DFT results

When ordered Al0.25Ga0.75N (space group P-43m) is calculated with PBEsol (remark: doubtful: it includes the strain energy of another functional's geometry), the energy of mixing from GaN and AlN in the F-43m structure is 2.511 meV/atom.
When CuAu-ordered AlGaN2 (space group P-4m2) is calculated with PBE+D3 (remark: doubtful: it includes the strain energy of another functional's geometry), the energy of mixing from GaN and AlN in the F-43m structure is -36.76 meV/atom.